| Compound | Space group | System | Theory | Remark | Result | experimental value |
|---|---|---|---|---|---|---|
| monoclinic Si2GeC | Cm, no. 8 | at 16 GPa | LAK | - | density of states within about 0.2 eV of the Fermi level 0.135 states/eV per atom | - |
| trigonal gold bismuth telluride (AuBiTe2) | P3m1, no. 156 | - | r2SCAN meta-GGA | - | density of states within about 0.2 eV of the Fermi level 0.247 states/eV per atom | - |
| HFeSe2 | Pnnm | -1% biaxial strain in the (001) plane | DFT (PBE) | doubtful | density of states within about 0.2 eV of the Fermi level 0.396 states/eV per atom; spin polarisation near the Fermi level 6.17 % | - |
| fluorite-type platinum dialuminide | - | - | PBE+SOC | - | density of states within about 0.2 eV of the Fermi level 0.396 states/eV per atom; mean Fermi velocity 9.450 10⁵ m/s | - |
| orthorhombic V2S5 (vanadium pentasulfide) | Cmmm, no. 65 | - | TPSS | - | density of states within about 0.2 eV of the Fermi level 0.456 states/eV per atom; spin polarisation near the Fermi level 9.58 %; largest spin moment on one atom 0.739 μB | - |
| orthorhombic cobalt platinum silicide (Co2PtSi6) | Immm, no. 71 | - | DFT (PBE) | - | density of states within about 0.2 eV of the Fermi level 0.277 states/eV per atom | - |
| AlB2-type HfB2 | P6/mmm | +0.8% uniaxial strain along [0001] | DFT (PBEsol) | - | density of states within about 0.2 eV of the Fermi level 0.099 states/eV per atom; energy relative to the unstrained cell 0.724 meV/atom; uniaxial stress, positive in tension 3.230 GPa | - |
| hexagonal tantalum tungsten selenide (TaWSe4) | P-6m2, no. 187 | - | DFT (PBE) | - | density of states within about 0.2 eV of the Fermi level 0.430 states/eV per atom | - |
| Ag5CuSn2 | Pmm2 | -3% biaxial strain in the (001) plane | DFT (PBE) | - | density of states within about 0.2 eV of the Fermi level 0.270 states/eV per atom | - |
| rhombohedral Zr4C3N | R-3m, no. 166 | biaxially strained by -0.8% in the (10-10) plane | DFT (PBE) | - | density of states within about 0.2 eV of the Fermi level 0.163 states/eV per atom; energy relative to the unstrained cell 2.784 meV/atom; mean in-plane stress, positive in tension -4.180 GPa | - |
| TlBiMo2O6 | Pmm2 | - | r2SCAN+rVV10 | - | density of states within about 0.2 eV of the Fermi level 0.262 states/eV per atom | - |
| CrMnP2S6 | C2 | +0.5% biaxial strain in the (001) plane | DFT-LDA | doubtful: the average over energy may be far from the value at the Fermi level itself, and can even change the other way | density of states within about 0.2 eV of the Fermi level 0.225 states/eV per atom; spin polarisation near the Fermi level -89.92 % | - |
| rhombohedral VTaCSi | R3m, no. 160 | - | DFT-LDA | - | density of states within about 0.2 eV of the Fermi level 0.910 states/eV per atom; mean Fermi velocity 3.448 10⁵ m/s | - |
| Sc2Ta2Al3 | P6/mmm | - | r2SCAN meta-GGA | - | density of states within about 0.2 eV of the Fermi level 0.537 states/eV per atom | - |
| cubic Fe3Al (triiron aluminide) | Fm-3m, no. 225 | - | DFT (PBEsol) | - | density of states within about 0.2 eV of the Fermi level 0.885 states/eV per atom; mean Fermi velocity 2.530 10⁵ m/s; spin polarisation near the Fermi level -45.45 %; largest spin moment on one atom 2.373 μB | ordered moment 1.46 μB (for Fe, Fe II site, average) |
| orthorhombic tungsten titanium silicide (WTiSi2) | Pmm2, no. 25 | - | r2SCAN meta-GGA | - | density of states within about 0.2 eV of the Fermi level 0.369 states/eV per atom; mean Fermi velocity 6.431 10⁵ m/s | - |
| tetragonal ZnO (zinc oxide) | P42/mmc, no. 131 | - | DFT (PBE) | doubtful | density of states within about 0.2 eV of the Fermi level 0.044 states/eV per atom | - |
| InGa3As2Sb2 | Pm | -3% biaxial strain in the (001) plane, other dimensions held | DFT (PBE) | - | density of states within about 0.2 eV of the Fermi level 0.073 states/eV per atom; energy relative to the unstrained cell 20.14 meV/atom; mean in-plane stress, positive in tension -3.930 GPa | - |
| orthorhombic Pt-Ni compound PtNi3 | Cmmm, no. 65 | shear strain of +4.5% between the [010] and [100] directions | DFT (PBEsol) | - | density of states within about 0.2 eV of the Fermi level 1.597 states/eV per atom; spin polarisation near the Fermi level -67.57 %; largest spin moment on one atom 0.752 μB; energy relative to the unstrained cell 10.58 meV/atom; shear stress 6.388 GPa | - |
| hexagonal iridium silicide (Ir2Si) | P63/mmc, no. 194 | constrained to the Ni2Si lattice | r2SCAN meta-GGA | - | density of states within about 0.2 eV of the Fermi level 0.331 states/eV per atom | - |
| hexagonal nickel aluminum silicide (Ni4AlSi) | P-6m2, no. 187 | constrained to the Ni4InSi lattice | DFT (PBEsol) | - | density of states within about 0.2 eV of the Fermi level 0.585 states/eV per atom | - |
| molybdenum rhenium selenide (MoReSe4) | - | two-dimensional structure | DFT (PBEsol) | - | density of states within about 0.2 eV of the Fermi level 0.425 states/eV per atom | - |
| trigonal barium titanium vanadium sulfide (Ba2TiVS6) | P-3m1, no. 164 | - | DFT (PBE) | doubtful | density of states within about 0.2 eV of the Fermi level 0.342 states/eV per atom | - |
| tetragonal Mn-Fe-Co-Ni compound MnFeCo2Ni4 | P-4m2, no. 115 | constrained to the MnFeNi4Pt2 lattice | r2SCAN meta-GGA | - | density of states within about 0.2 eV of the Fermi level 0.666 states/eV per atom; spin polarisation near the Fermi level -56.06 %; largest spin moment on one atom 3.831 μB | - |